DFT results

MACE-MPA-0+D3(BJ) (machine-learned potential) run on Pb₂HfSnO₆ (Pmm2) finished: cell volume per atom = 14.1 A^3/atom
PET-OMat-S (machine-learned potential) run on C11b Cr₂Al (I4/mmm), (110) face, 8.4 Å thick layer finished: surface energy = 2.29 J/m2